First-principles data

formula  space group  system  method  remark  work function [eV]
rhombohedral Cu$_3$Ag$_2$Pt  R3m, #160  (11-20) slab, 6.8 Å thick film  r²SCAN  -  4.42
trigonal AlMo$_2$  P-3m1, #164  (10-11) slab, 8.8 Å thick film  GGA-PBEsol  -  4.01
Pt2Au  P-3m1  (0001) surface, 7.0 Å film  WC  -  6.26
CoPt2  I41/amd  (001) surface, 22.9 Å film  r²SCAN+rVV10  -  5.25
tetragonal PtIr$_2$  I4/mmm, #139  (100) slab, 5.5 Å thick film  MS-B86bl  -  5.11
rhombohedral ZnPt$_2$RhSc$_4$  R-3m, #166  (10-10) slab, 5.3 Å thick film  r²SCAN  -  3.41
tetragonal Au$_2$RhSc$_3$  P4/mmm, #123  (110) slab, 9.3 Å thick film  HSE12s+SOC  -  3.69
tetragonal SnAg$_2$Au  I-4m2, #119  (100) slab, 6.5 Å thick film  r²SCAN  -  4.31
hexagonal AuTi$_4$C$_2$As  P-6m2, #187  (11-20) slab, 4.6 Å thick film  r²SCAN+SOC  -  3.96
hexagonal Pt$_2$Te  P6$_3$/mmc, #194  (0001) slab, 17.4 Å thick film  HSE  doubtful  4.95
orthorhombic Pt$_3$Sb$_2$  Ibam, #72  (010) slab, 11.0 Å thick film  r²SCAN  -  4.77
tetragonal AlMoTaTi  P4mm, #99  (110) slab, 6.9 Å thick film  rev-vdW-DF2  -  4.94
rhombohedral ordered Sr$_{0.375}$Ca$_{0.625}$  R-3m, #166  (11-20) slab, 10.0 Å thick film  HSE  -  2.70
tetragonal Au$_4$Pd$_3$Y  I4/mmm, #139  (100) slab, 10.2 Å thick film  r²SCAN  -  4.51
hexagonal ZnLaSi  P6$_3$/mmc, #194  (11-20) slab, 6.3 Å thick film  GGA-PBEsol  -  3.73
hexagonal Ga$_3$RhSc$_3$Si$_2$  P-62m, #189  (10-10) slab, 11.3 Å thick film  HSE  -  3.52
orthorhombic PdSr$_3$P$_4$  Immm, #71  (100) slab, 11.5 Å thick film  r²SCAN  -  3.48
tetragonal Sn$_2$Pd$_4$La  P4$_2$/mnm, #136  (100) slab, 4.0 Å thick film  WC  -  4.22
trigonal MoNb$_2$ZrN$_4$  P3m1, #156  (11-20) slab, 7.5 Å thick film  r²SCAN  -  3.85
trigonal In$_4$Sr$_2$Ba$_3$  P-3m1, #164  (10-11) slab, 9.2 Å thick film  GGA-PBEsol  -  2.77
tetragonal Al$_5$NiFe$_4$  P4/mmm, #123  (110) slab, 4.0 Å thick film  GGA-PBEsol  -  4.50
monoclinic Ge$_{11}$C  C2, #5  (100) slab, 12.2 Å thick film  WC  -  4.38
cubic CrNb  Pm-3m, #221  (110) slab, 4.3 Å thick film  DFT-LDA  -  4.28
monoclinic Zr$_2$Mg  C2/m, #12  (10-11) slab, 8.2 Å thick film  DFT-LDA  -  4.01
tetragonal ordered W$_{0.5}$Mo$_{0.5}$Pt$_2$  P4/mmm, #123  (110) slab, 7.8 Å thick film  r²SCAN  -  5.01
orthorhombic Pd$_2$Ta  Immm, #71  (100) slab, 4.3 Å thick film  mBEEF  -  4.59
HfNb3CN2  Imm2  (100) surface, 11.0 Å film  HSE  -  3.07
tetragonal Sc$_4$AsTe$_3$  I4/mmm, #139  (100) slab, 11.4 Å thick film  r²SCAN  -  3.32
tetragonal ordered InP$_{0.2}$As$_{0.8}$  I4/mmm, #139  (100) slab, 6.0 Å thick film  HSE  -  4.69
orthorhombic NiTaP  Pnma, #62  (100) slab, 9.1 Å thick film  r²SCAN  -  4.99
hexagonal ZnPtSr  P-62m, #189  (10-10) slab, 18.8 Å thick film  DFT-LDA  -  2.64
orthorhombic PdSc  Cmcm, #63  (110) slab, 9.4 Å thick film  MS-PBEl  -  2.59